Calculated properties

Q: What does HISS give for the Nb_Si defect in sinoite (disilicon dinitride oxide) (sublattice concentration 1/16)?
A: The calculated E_LUMO − E_HOMO is 3.021 eV and the net magnetic moment of the simulation cell (spin only) is 1 μ_B.